Simulation summary

| Formula | Space group | System | Functional | Remark | Result |
|---|---|---|---|---|---|
| Ag | - | (111) slab, about 9 Å thick, with Fe for the outermost Ag | WC | - | density of states within about 0.2 eV of the Fermi level 1.310 states/eV per atom; spin polarisation near the Fermi level -75.92 %; largest spin moment on one atom 3.055 μB |
| Pt2Si | I4/mmm | Ga substituting for Si, 1 in 8 | DFT (PBEsol) | doubtful: the cells may differ in a second way, such as a distortion that only some of them made, so their differences needn't come from the stated change | substitution energy 0.7 eV |
| KBe2BO3F2 | R32 | neutral K vacancy, 36-atom cell | DFT (r2SCAN) | - | mean outward shift of the defect site's first shell of neighbours 0.167 Å; largest shift of a host atom 0.175 Å |
| Fe2PtPd | P4/mmm | - | DFT (PBE) | - | net moment 1.6 μB/atom |